| crystal | symmetry | functional | result | experiment |
|---|---|---|---|---|
| LaCd2I7 | C2/m | a calculation of effective masses (r2SCAN on HSE06+D3's structure, without spin-orbit coupling) | direction-averaged hole mass 2.14 mₑ; electron density-of-states effective mass 0.95 mₑ; electron effective mass in the lightest direction 0.70 mₑ; m*e along the heaviest axis 6.86 mₑ; interband spacing to the next-higher band at the electron band edge 0.19 eV; DOS effective mass md* for holes 3.85 mₑ | - |
| SbSBr | Pnma, orthorhombic | r2SCAN+rVV10, averaged at 300 K | direction-averaged hole mass 1.05 mₑ | - |
| NaMnCrBr6 | P312, trigonal | r2SCAN+U+rVV10, averaged at 300 K | direction-averaged hole mass 2.81 mₑ | - |
| α-SnS | Pnma, orthorhombic | r2SCAN, averaged at 300 K | direction-averaged hole mass 0.36 mₑ | hole mass = 0.95 m_e (orthorhombic, density-of-states) |
| PdZr2S4 | Cm | r2SCAN, averaged at 300 K | direction-averaged hole mass 0.79 mₑ | - |
| Ag2ZnSiO4 | Pc | r2SCAN, averaged at 300 K | direction-averaged hole mass 4.84 mₑ | - |
| YScS3 | Cmcm | r2SCAN+rVV10, averaged at 300 K | direction-averaged hole mass 0.64 mₑ | - |
| rosiaite (PbSb2O6) | - | a calculation of effective masses (r2SCAN on HSE06's structure, without spin-orbit coupling) | direction-averaged hole mass 0.73 mₑ; electron density-of-states effective mass 0.42 mₑ; electron effective mass in the lightest direction 0.38 mₑ; m*e along the heaviest axis 0.58 mₑ; interband spacing to the next-higher band at the electron band edge 2.88 eV; DOS effective mass md* for holes 1.16 mₑ | - |
| cristobalite-type BAsO4 | I-4 | a calculation of effective masses (r2SCAN on HSE06's structure, without spin-orbit coupling) | direction-averaged hole mass 3.16 mₑ; electron density-of-states effective mass 0.66 mₑ; electron effective mass in the lightest direction 0.62 mₑ; m*e along the heaviest axis 0.70 mₑ; interband spacing to the next-higher band at the electron band edge 3.06 eV; DOS effective mass md* for holes 9.32 mₑ | - |
| GaAl4Sb5O20 | C2/m | r2SCAN, averaged at 300 K | direction-averaged hole mass 1.41 mₑ | - |
| pyrochlore Mn2In2O7 | - | r2SCAN+U, averaged at 300 K | direction-averaged hole mass 4.28 mₑ | - |
| CaHfN2 | P4/nmm | a calculation of effective masses (r2SCAN on HSE06's structure, without spin-orbit coupling) | direction-averaged hole mass 0.70 mₑ; electron density-of-states effective mass 1.10 mₑ; electron effective mass in the lightest direction 0.26 mₑ; interband spacing to the next-higher band at the electron band edge 0.21 eV; hole density-of-states effective mass (r2SCAN) 1.51 mₑ; smallest principal effective mass of holes 0.53 mₑ | - |
| BN | F-43m | a calculation of effective masses (r2SCAN on HSE06's structure, without spin-orbit coupling) | direction-averaged hole mass 0.62 mₑ; electron density-of-states effective mass 0.88 mₑ; electron effective mass in the lightest direction 0.38 mₑ; m*e along the heaviest axis 0.38 mₑ; interband spacing to the next-higher band at the electron band edge 4.91 eV; DOS effective mass md* for holes 2.16 mₑ | - |
| CaPb2GeS4 | R-3m, rhombohedral | r2SCAN, averaged at 300 K | direction-averaged hole mass 0.25 mₑ | - |
| Cr2Se2BrCl | Pmm2 | r2SCAN+rVV10, averaged at 300 K | direction-averaged hole mass 0.40 mₑ | - |
| TlSbS2 | P4_122, tetragonal | a calculation of effective masses (r2SCAN on HSE06's structure, without spin-orbit coupling) | direction-averaged hole mass 0.80 mₑ; electron density-of-states effective mass 0.38 mₑ; electron effective mass in the lightest direction 0.15 mₑ; m*e along the heaviest axis 0.63 mₑ; interband spacing to the next-higher band at the electron band edge 0.68 eV; DOS effective mass md* for holes 0.83 mₑ | - |